crystal & space group & case & functional & remark & result \\
\hline
Ca$_4$Sb$_2$S & I$\bar{4}$2d & Sb-site Te (TeSb), 1 out of 8 & PBEsol & doubtful: the moment doesn't fit the electron count, so bands are partly filled on this k-mesh & net spin magnetization integrated over the cell 0.667 μ_B; largest single-site spin moment (m$_{max}$) 0.021 μ_B \\
SnPbSTe & P2$_1$/m & (110)-oriented surface, slab thickness = 11.0 Å & PBEsol & - & CBM depth below vacuum 3.66 eV \\
Ca$_2$Cs$_2$H$_2$ClF$_3$ & Fmmm & - & r2SCAN & - & effective mass of electrons 0.62 mₑ \\
pyrite-type PtN$_2$ & - & Pt-site Be (BePt), 1 out of 8 & MACE-MPA-0 (machine-learned potential) & - & ΔE$_{sub}$ -0.73 eV \\